1. SrCaMgSbP (Cmc2_1, No. 36): r2SCAN+rVV10 shear modulus 26.7 GPa, Young's modulus 66.8 GPa, Poisson ratio 0.25, density 3.55 g/cm³, hydrostatic bulk modulus 44.1 GPa, universal anisotropy index 0.35
2. Y2CoSn2 (C2/m): r2SCAN log moment slope with log volume 1.69, hydrostatic bulk modulus 76.3 GPa